Computed values

Q: What does PET-OMAD-S (machine-learned potential) give for γ-silicon nitride (biaxially strained by +0.8% in the (110) plane)?
A: The strain energy is 2.505 meV per atom and the mean biaxial stress (tension positive) is 5.952 GPa.

Q: What does DFT-PBE give for TaSbSe5 (space group I4mm)?
A: The enthalpy of formation is 0.01 eV per atom.